1. double perovskite Cs2NaYbCl6, -1.2% (001) biaxial strain: r²SCAN (remark: 4f levels left out) calculated minimum direct energy gap 5.949 eV
2. tetragonal Ru4Mo3 (space group I4/mmm): LDA (VWN) N(E) within ~0.2 eV of E_F 1.308 states/eV per atom
3. TiAgAl (space group P63/mmc): r²SCAN (remark: without LO-TO splitting) highest-frequency Γ mode without LO–TO splitting 312 cm⁻¹
4. tetragonal KLaSn2O6 (space group P4/mmm), under uniaxial strain of -2.4% in the [100] direction: SCAN cell volume per atom 13.2 Å³/atom
5. orthorhombic Cd3HgS4 (space group Amm2), -1.5% (010) biaxial strain: mBJ E_onset (α = 10 μm⁻¹) 3.174 eV, reflectivity at 589 nm 16.73 %, n at 589 nm 2.384, imaginary part of the refractive index at 589 nm 0.023, n at 193 nm 2.304, imaginary part of the refractive index at 193 nm 1.077
6. Cs2NaP (space group P63/mmc): HSE (remark: doubtful: it relaxed to a cell whose proportions differ from the given one's by over 8%) CBM effective mass 0.19 m₀
7. triclinic Be2SnGePAs3 (space group P1), at 1 GPa: PET-OMAD-S (machine-learned potential) cell volume per atom 19.8 Å³/atom
8. NaLaTi2O6 (space group P4/mmm): GGA-PBEsol cell volume per atom 11.5 Å³/atom